{"compound": "Ba₂Cu₂ThSe₅ (barium copper thorium selenide)", "space_group": "No. 12", "method": "r2SCAN+rVV10 shifted to the HSE06 gap", "refractive index at long wavelengths": 2.65, "electronic permittivity": 7.01, "refractive index at 589 nm": 2.87, "birefringence at long wavelengths": 0.122, "birefringence at 589 nm": 0.162, "onset of direct absorption at 1 per μm [eV]": 1.57}